DFT results

We ran MVS on the (100) surface of orthorhombic Cu<sub>2</sub>AlTeSe<sub>2</sub> [Cmc2<sub>1</sub>, orthorhombic] (17.7 Å thick layer) and found that its work function is 5.81 eV. We ran HSE06+D3(BJ) on an isolated sheet of tetragonal Bi<sub>2</sub>O<sub>2</sub>BrI [P4mm, tetragonal] (1 monolayer) and found that its calculated min. direct gap is 2.911 eV and its reciprocal of the direction-averaged inverse hole effective mass is 0.427 m_0. We ran r2SCAN+rVV10 on Sb substituting for Au in Au [Im-3m] (1 in 32) and found that its density of states within about 0.4 eV of the Fermi energy is 0.284 states/eV per atom. We ran DFT (PBEsol) on the (001) surface of FePt2 [I41/amd] (11.5 Å film) (remark: doubtful) and found that its spin polarisation in the vicinity of the Fermi level is -30.47 %. We ran r2SCAN+SOC on the (100) surface of tetragonal SrIr<sub>2</sub>Ge<sub>2</sub> [I4/mmm, tetragonal] (4.2 Å thick layer) and found that its work function is 4.17 eV. We ran DFT (r2SCAN) on a (010) slab of ZrRuIn (~12 Å thick ({001} of the parent tetragonal lattice)) and found that its work function is 3.97 eV. We ran DFT (r2SCAN) on a neutral Te vacancy in Zr2SnSiTe2 [P-4m2] (24-atom cell) and found that its calculated energy separation between the highest filled and lowest empty states is 0.000 eV. We ran PET-OMat-S (machine-learned potential) on triclinic Ca<sub>2</sub>MnN<sub>3</sub> [P-1, triclinic] and found that its E<sub>form</sub> is -0.92 eV/atom. When the (001) surface of Co4Ni [Immm] (12.2 Å film) is calculated with DFT (r2SCAN), the work function is 4.33 eV. We ran rev-vdW-DF2 on the Vac<sub>Pb</sub><sup>0</sup> defect in monoclinic Tl<sub>2</sub>PbHfSe<sub>4</sub> [C2/c, monoclinic] (32-atom supercell, referenced to the pure elements) (remark: doubtful: it includes the strain energy of another functional's geometry) and found that its energy of formation is 2.42 eV. When a neutral nitrogen-on-silver antisite defect in Mn3AgN [P-4m2] (30-atom cell, from the pure elements) is calculated with PET-OMat-S (machine-learned potential) (remark: doubtful), the energy of formation is 0.76 eV. We ran DFT (LDA) on tetragonal MgSc<sub>2</sub>Mn [P4/mmm, tetragonal] (remark: doubtful: it includes the strain energy of another functional's geometry) and found that its E<sub>form</sub> is -0.02 eV/atom.